Calculated properties

Q: What does r²SCAN give for B4Fe2Rh3Y2 (Fmmm)?
A: The Y 4d partial density of states at the Fermi level per eV per Y atom is 0.58, the Fe 3d partial density of states at the Fermi level per eV per Fe atom is 0.46, the Rh 4d partial density of states at the Fermi level per eV per Rh atom is 0.29 and the B 2p partial density of states at the Fermi level per eV per B atom is 0.19.